Relaxed structures from a DFT study of a vacancy of C next to interstitial H in SiC (F-43m); 3C polytype

They can include metastable forms, forms that only their symmetry keeps from distorting, and reference structures, such as a clean host or a free molecule. Many lattices were held, and may come from another functional. Learned potentials proposed many of the starting structures, and made any amorphous part.

A supercell with the defect (44 C, 1 H and 45 Si atoms, net moment 1 μB), relaxed in r2SCAN:
90
Lattice="6.535 6.535 -4.3567 -6.535 4.3567 -6.535 -6.535 4.3567 6.535" pbc="T T T"
C -1.08 9.789 -9.793
Si 0.016 8.711 -8.694
Si -2.188 10.855 -8.694
C -1.087 7.634 -7.608
C -3.277 9.785 -7.61
C 1.119 9.795 -7.595
Si -4.367 6.528 -6.528
Si 0.004 6.536 -6.532
Si -2.181 8.71 -6.521
Si 2.225 8.708 -6.492
Si -4.338 10.915 -6.541
Si 0.004 10.881 -6.529
C -5.431 5.398 -5.462
C -3.251 11.991 -5.451
C -5.435 14.137 -5.457
C -1.093 5.45 -5.445
C -3.279 7.619 -5.442
C 1.103 7.622 -5.437
C -1.087 9.798 -5.44
C -5.416 9.853 -5.447
Si -6.646 6.442 -4.477
Si -4.346 4.342 -4.352
Si -0.011 4.36 -4.354
Si -2.183 6.535 -4.355
Si 2.181 6.522 -4.354
Si -4.378 8.715 -4.374
Si 0.006 8.717 -4.358
Si -6.535 10.911 -4.356
Si -2.176 10.89 -4.359
Si -4.343 13.066 -4.359
Si -6.516 15.209 -4.369
C -5.532 7.622 -3.353
C -1.091 3.266 -3.259
C -7.638 5.406 -3.259
C -3.271 5.439 -3.265
C 1.082 5.443 -3.269
C -1.09 7.635 -3.281
C -3.279 9.801 -3.275
C 1.099 9.805 -3.269
C -5.439 11.988 -3.264
C 3.261 7.581 -3.244
C -7.629 9.847 -3.243
Si -0.007 2.172 -2.168
Si -2.164 4.359 -2.161
Si 2.17 4.36 -2.175
Si -8.702 6.536 -2.187
Si -4.398 6.531 -2.22
Si 0.005 6.559 -2.201
Si -6.553 8.716 -2.198
Si -2.186 8.716 -2.192
Si 2.189 8.714 -2.184
Si -8.721 10.915 -2.158
Si -4.356 10.893 -2.177
C -1.069 1.05 -1.092
C 1.082 3.269 -1.086
C -5.446 5.441 -1.094
C -1.09 5.494 -1.122
C -7.623 7.627 -1.097
C -3.298 7.631 -1.121
C 1.098 7.631 -1.1
C -9.806 9.806 -1.087
C -5.452 9.801 -1.099
C -1.09 9.794 -1.098
C -3.257 11.977 -1.08
C -3.179 3.265 -1
Si -4.341 4.362 0.012
Si 0.053 4.468 -0.049
Si -6.537 6.535 -0.003
Si -2.196 6.555 -0.018
Si -8.712 8.714 -0.001
Si -4.367 8.715 -0.008
Si 0.003 8.708 -0.012
Si -2.173 10.879 0
Si -2.064 2.086 0.125
H -1.096 4.211 1.074
C -7.622 5.442 1.089
C -3.306 5.499 1.086
C -9.791 7.617 1.09
C -5.463 7.637 1.087
C -1.096 7.628 1.079
C -3.267 9.794 1.087
Si -6.532 4.354 2.177
Si -2.238 4.465 2.219
Si -8.706 6.53 2.183
Si -4.381 6.562 2.185
Si -2.177 8.711 2.181
C -3.264 3.276 3.265
C -5.449 5.449 3.272
C -3.274 7.633 3.274
Si -4.358 4.36 4.359

A supercell with the defect (44 C, 1 H and 45 Si atoms, net moment 1 μB), relaxed in HSE06:
90
Lattice="6.535 6.535 -4.3567 -6.535 4.3567 -6.535 -6.535 4.3567 6.535" pbc="T T T"
C -1.08 9.79 -9.792
Si 0.017 8.712 -8.693
Si -2.188 10.854 -8.693
C -1.087 7.635 -7.606
C -3.277 9.785 -7.609
C 1.121 9.794 -7.593
Si -4.368 6.527 -6.527
Si 0.004 6.537 -6.532
Si -2.182 8.71 -6.519
Si 2.229 8.708 -6.488
Si -4.337 10.916 -6.542
Si 0.005 10.881 -6.528
C -5.432 5.398 -5.461
C -3.25 11.991 -5.451
C -5.434 14.137 -5.458
C -1.093 5.451 -5.445
C -3.28 7.619 -5.441
C 1.104 7.622 -5.437
C -1.087 9.798 -5.439
C -5.418 9.854 -5.448
Si -6.654 6.436 -4.48
Si -4.346 4.342 -4.352
Si -0.011 4.36 -4.354
Si -2.183 6.535 -4.355
Si 2.181 6.522 -4.354
Si -4.38 8.715 -4.375
Si 0.006 8.717 -4.358
Si -6.536 10.913 -4.356
Si -2.177 10.89 -4.359
Si -4.343 13.067 -4.359
Si -6.516 15.208 -4.369
C -5.539 7.62 -3.359
C -1.091 3.266 -3.259
C -7.638 5.403 -3.257
C -3.271 5.439 -3.264
C 1.082 5.443 -3.268
C -1.091 7.636 -3.283
C -3.28 9.801 -3.276
C 1.1 9.805 -3.269
C -5.439 11.989 -3.264
C 3.262 7.581 -3.244
C -7.629 9.851 -3.241
Si -0.007 2.172 -2.168
Si -2.164 4.36 -2.16
Si 2.17 4.361 -2.175
Si -8.701 6.536 -2.187
Si -4.401 6.532 -2.223
Si 0.005 6.561 -2.202
Si -6.554 8.717 -2.199
Si -2.187 8.716 -2.193
Si 2.191 8.715 -2.185
Si -8.721 10.918 -2.156
Si -4.357 10.893 -2.177
C -1.068 1.047 -1.093
C 1.08 3.269 -1.084
C -5.445 5.441 -1.094
C -1.09 5.498 -1.124
C -7.622 7.628 -1.097
C -3.3 7.631 -1.123
C 1.099 7.632 -1.101
C -9.807 9.807 -1.086
C -5.453 9.801 -1.1
C -1.09 9.793 -1.1
C -3.257 11.978 -1.08
C -3.172 3.264 -0.994
Si 0.053 4.474 -0.055
Si -4.339 4.362 0.013
Si -6.536 6.535 -0.003
Si -2.196 6.557 -0.02
Si -8.712 8.714 -0.001
Si -4.368 8.716 -0.009
Si 0.003 8.709 -0.013
Si -2.172 10.878 -0.001
Si -2.055 2.08 0.129
H -1.095 4.188 1.074
C -7.622 5.443 1.089
C -3.305 5.501 1.087
C -9.791 7.617 1.09
C -5.463 7.638 1.087
C -1.096 7.63 1.078
C -3.267 9.794 1.086
Si -6.532 4.355 2.177
Si -2.239 4.472 2.225
Si -8.706 6.53 2.183
Si -4.381 6.563 2.186
Si -2.177 8.712 2.181
C -3.262 3.277 3.264
C -5.449 5.45 3.271
C -3.274 7.634 3.274
Si -4.358 4.361 4.358

A supercell with the defect (44 C, 1 H and 45 Si atoms, net moment 1 μB), relaxed in PBEsol:
90
Lattice="6.535 6.535 -4.3567 -6.535 4.3567 -6.535 -6.535 4.3567 6.535" pbc="T T T"
C -1.079 9.79 -9.792
Si 0.017 8.711 -8.693
Si -2.187 10.854 -8.694
C -1.087 7.633 -7.609
C -3.278 9.784 -7.61
C 1.121 9.793 -7.593
Si -4.367 6.526 -6.526
Si 0.004 6.536 -6.532
Si -2.181 8.709 -6.52
Si 2.228 8.709 -6.488
Si -4.335 10.918 -6.543
Si 0.004 10.881 -6.53
C -5.431 5.398 -5.46
C -3.248 11.992 -5.452
C -5.434 14.138 -5.46
C -1.093 5.451 -5.445
C -3.28 7.618 -5.442
C 1.103 7.622 -5.437
C -1.087 9.798 -5.441
C -5.414 9.856 -5.444
Si -6.647 6.447 -4.48
Si -4.345 4.341 -4.351
Si -0.013 4.36 -4.354
Si -2.183 6.535 -4.354
Si 2.181 6.521 -4.354
Si -4.377 8.714 -4.372
Si 0.006 8.717 -4.359
Si -6.536 10.913 -4.356
Si -2.175 10.889 -4.36
Si -4.342 13.067 -4.359
Si -6.517 15.21 -4.368
C -5.535 7.62 -3.356
C -1.091 3.265 -3.259
C -7.636 5.407 -3.26
C -3.271 5.439 -3.263
C 1.081 5.442 -3.268
C -1.091 7.636 -3.281
C -3.279 9.801 -3.275
C 1.099 9.805 -3.269
C -5.439 11.989 -3.264
C 3.26 7.58 -3.244
C -7.627 9.844 -3.246
Si -0.009 2.171 -2.168
Si -2.165 4.358 -2.161
Si 2.168 4.361 -2.173
Si -8.698 6.536 -2.187
Si -4.401 6.532 -2.223
Si 0.005 6.561 -2.202
Si -6.551 8.715 -2.198
Si -2.186 8.716 -2.192
Si 2.189 8.713 -2.186
Si -8.721 10.915 -2.158
Si -4.356 10.893 -2.176
Si 0.002 10.889 -2.179
C -1.071 1.052 -1.089
C 1.076 3.267 -1.081
C -5.446 5.441 -1.095
C -1.092 5.494 -1.121
C -7.621 7.628 -1.097
C -3.3 7.63 -1.123
C 1.098 7.632 -1.1
C -9.806 9.806 -1.087
C -5.452 9.801 -1.1
C -1.09 9.794 -1.098
C -3.257 11.978 -1.08
C -3.175 3.263 -0.996
Si 0.062 4.478 -0.053
Si -4.342 4.362 0.01
Si -6.537 6.535 -0.003
Si -2.197 6.557 -0.02
Si -8.711 8.714 -0.001
Si -4.367 8.715 -0.008
Si 0.002 8.709 -0.012
Si -2.174 10.879 0.001
Si -2.065 2.091 0.131
H -1.094 4.202 1.067
C -7.621 5.442 1.089
C -3.308 5.5 1.084
C -9.79 7.616 1.09
C -5.464 7.638 1.087
C -1.097 7.629 1.078
C -3.267 9.793 1.087
Si -2.246 4.469 2.22
Si -8.706 6.529 2.182
Si -4.383 6.564 2.187
Si -2.176 8.712 2.182
C -3.259 3.274 3.262
C -5.449 5.449 3.272
C -3.275 7.633 3.276
Si -4.356 4.361 4.358

A supercell with the defect (44 C, 1 H and 45 Si atoms, net moment 1 μB), relaxed in RPBE:
90
Lattice="6.535 6.535 -4.3567 -6.535 4.3567 -6.535 -6.535 4.3567 6.535" pbc="T T T"
C -1.079 9.79 -9.792
Si 0.017 8.712 -8.693
Si -2.187 10.855 -8.694
C -1.086 7.633 -7.608
C -3.277 9.785 -7.61
C 1.122 9.794 -7.592
Si -4.367 6.527 -6.527
Si 0.005 6.536 -6.532
Si -2.181 8.709 -6.52
Si 2.23 8.71 -6.487
Si -4.337 10.916 -6.543
Si 0.005 10.882 -6.531
C -5.433 5.4 -5.46
C -3.25 11.991 -5.451
C -5.434 14.138 -5.459
C -1.093 5.451 -5.445
C -3.28 7.618 -5.441
C 1.104 7.622 -5.437
C -1.087 9.798 -5.441
C -5.417 9.853 -5.445
Si -6.656 6.452 -4.488
Si -4.347 4.343 -4.351
Si -0.012 4.36 -4.354
Si -2.183 6.535 -4.354
Si 2.182 6.522 -4.354
Si -4.378 8.714 -4.373
Si 0.006 8.717 -4.359
Si -6.536 10.912 -4.357
Si -2.176 10.889 -4.359
Si -4.343 13.067 -4.359
Si -6.517 15.211 -4.368
C -5.538 7.62 -3.358
C -1.091 3.266 -3.259
C -7.636 5.409 -3.261
C -3.271 5.439 -3.264
C 1.083 5.443 -3.268
C -1.091 7.636 -3.281
C -3.279 9.801 -3.275
C 1.099 9.805 -3.269
C -5.439 11.989 -3.264
C 3.262 7.583 -3.245
C -7.628 9.844 -3.246
Si -0.009 2.171 -2.168
Si -2.165 4.358 -2.16
Si 2.168 4.361 -2.174
Si -8.699 6.536 -2.188
Si -4.402 6.532 -2.224
Si 0.006 6.559 -2.2
Si -6.552 8.715 -2.199
Si -2.186 8.716 -2.192
Si 2.19 8.714 -2.185
Si -8.721 10.914 -2.158
Si -4.356 10.893 -2.176
C -1.071 1.054 -1.088
C 1.078 3.266 -1.083
C -5.446 5.441 -1.095
C -1.091 5.493 -1.12
C -7.622 7.628 -1.097
C -3.3 7.63 -1.123
C 1.098 7.632 -1.1
C -9.806 9.806 -1.087
C -5.452 9.8 -1.1
C -1.091 9.795 -1.097
C -3.257 11.978 -1.079
C -3.173 3.263 -0.994
Si -4.341 4.362 0.011
Si 0.056 4.468 -0.049
Si -6.537 6.535 -0.003
Si -2.197 6.556 -0.02
Si -8.711 8.714 -0.001
Si -4.367 8.715 -0.008
Si 0.002 8.709 -0.012
Si -2.173 10.881 0.002
Si -2.055 2.097 0.138
H -1.096 4.203 1.068
C -7.622 5.442 1.089
C -3.305 5.498 1.085
C -9.791 7.617 1.09
C -5.463 7.637 1.087
C -1.097 7.629 1.078
C -3.267 9.794 1.087
Si -6.533 4.354 2.177
Si -2.24 4.462 2.217
Si -8.706 6.53 2.182
Si -4.381 6.562 2.187
Si -2.176 8.712 2.182
C -3.261 3.274 3.263
C -5.449 5.449 3.272
C -3.274 7.633 3.275
Si -4.357 4.361 4.358
